Computed values

When the reaction Rh(EtCp)(cod)(g) + 81/2 H2O2(g) → Rh(s) + 15 CO2(g) + 51 H2O(g) (cod: 1,5-cyclooctadiene) is calculated with RPBE//rev-vdW-DF2 (remark: this method missed its lab check, putting depositions too far uphill), the electronic energy of reaction is -128.48 eV, the Gibbs free energy of reaction at 200 °C and 1 bar partial pressure of each gas is -145.46 eV, the Gibbs free energy of reaction at 300 °C and 1 bar partial pressure of each gas is -148.81 eV and the Gibbs free energy of reaction at 400 °C and 1 bar partial pressure of each gas is -152.06 eV. When the reaction MoO2Br2(g) + H2O(g) → Mo(s) + 3/2 O2(g) + 2 HBr(g) is calculated with r2SCAN+rVV10//rev-vdW-DF2 (remark: this method missed its lab check, putting depositions too far uphill), the electronic energy of reaction is 7.92 eV, the Gibbs free energy of reaction at 200 °C and 1 bar partial pressure of each gas is 6.79 eV, the Gibbs free energy of reaction at 300 °C and 1 bar partial pressure of each gas is 6.60 eV and the Gibbs free energy of reaction at 400 °C and 1 bar partial pressure of each gas is 6.42 eV. We ran rev-vdW-DF2 on the reaction 1/2 [RuCl2(CO)3]2(g) + 2 HI(g) → Ru(s) + 3 CO(g) + I2(g) + 2 HCl(g) (remark: this method missed its lab check, putting depositions too far uphill) and found that its electronic energy of reaction is 3.18 eV, its Gibbs free energy of reaction at 200 °C and 1 bar partial pressure of each gas is 0.62 eV, its Gibbs free energy of reaction at 300 °C and 1 bar partial pressure of each gas is 0.12 eV and its Gibbs free energy of reaction at 400 °C and 1 bar partial pressure of each gas is -0.37 eV. We ran rev-vdW-DF2 on the reaction Rh(C2H4)2Cp(g) → Rh(s) + 23/4 C(s) + 13/4 CH4(g) (remark: this method missed its lab check, putting depositions too far uphill) and found that its electronic energy of reaction is -4.73 eV, its Gibbs free energy of reaction at 200 °C and 1 bar partial pressure of each gas is -6.01 eV, its Gibbs free energy of reaction at 300 °C and 1 bar partial pressure of each gas is -6.25 eV and its Gibbs free energy of reaction at 400 °C and 1 bar partial pressure of each gas is -6.48 eV. When the reaction MoF5(g) + 13/2 SiHCl3(g) → MoSi2(s) + 13/4 SiCl4(g) + 5/4 SiF4(g) + 13/2 HCl(g), per MoF5 consumed is calculated with rev-vdW-DF2 (remark: this method missed its lab check, putting depositions too far uphill), the electronic energy of reaction is -2.17 eV, the Gibbs free energy of reaction at 200 °C and 1 bar partial pressure of each gas is -3.74 eV, the Gibbs free energy of reaction at 300 °C and 1 bar partial pressure of each gas is -4.05 eV and the Gibbs free energy of reaction at 400 °C and 1 bar partial pressure of each gas is -4.36 eV. We ran r2SCAN+rVV10//rev-vdW-DF2 on the reaction Co(CO)3(NO)(g) + HCHO(g) → Co(s) + CO2(g) + 3 CO(g) + H2(g) + 1/2 N2(g) (remark: this method missed its lab check, putting depositions too far uphill) and found that its electronic energy of reaction is -0.13 eV, its Gibbs free energy of reaction at 200 °C and 1 bar partial pressure of each gas is -2.55 eV, its Gibbs free energy of reaction at 300 °C and 1 bar partial pressure of each gas is -2.99 eV and its Gibbs free energy of reaction at 400 °C and 1 bar partial pressure of each gas is -3.43 eV. When the reaction 1/2 [RuF5]2(g) + 9/2 SiH3Cl(g) → RuSi(s) + 5/4 SiF4(g) + 9/4 SiCl2(g) + 27/4 H2(g) is calculated with optB88-vdW//rev-vdW-DF2 (remark: this method missed its lab check, putting depositions too far uphill), the electronic energy of reaction is -7.93 eV, the Gibbs free energy of reaction at 200 °C and 1 bar partial pressure of each gas is -11.15 eV, the Gibbs free energy of reaction at 300 °C and 1 bar partial pressure of each gas is -11.74 eV and the Gibbs free energy of reaction at 400 °C and 1 bar partial pressure of each gas is -12.35 eV. We ran optB88-vdW//rev-vdW-DF2 on the reaction 10 Al3Ti(s) + Ti(N(CH3)2)3Cp(g) → 3 AlN(s) + 11 TiC(s) + 27 Al(s) + 23/2 H2(g) (remark: this method missed its lab check, putting depositions too far uphill) and found that its electronic energy of reaction is -10.56 eV, its Gibbs free energy of reaction at 200 °C and 1 bar partial pressure of each gas is -19.16 eV, its Gibbs free energy of reaction at 300 °C and 1 bar partial pressure of each gas is -20.39 eV and its Gibbs free energy of reaction at 400 °C and 1 bar partial pressure of each gas is -21.63 eV.